When As5P3 (space group P1) is calculated with PET-OMat-S (machine-learned potential) (remark: doubtful: it includes the strain energy of another functional's geometry), the energy of mixing from P and As in the Cmce structure is 38.76 meV/atom. When AsP3 (space group P-1) is calculated with PET-OMat-S (machine-learned potential) (remark: doubtful: it includes the strain energy of another functional's geometry), the energy of mixing from P and As in the Cmce structure is 24.02 meV/atom.